| Formula | Space group | Functional | Net magnetic moment [μB/atom] |
|---|---|---|---|
| Zr10Ru3N6 | I4/mmm | r²SCAN | 0.00 |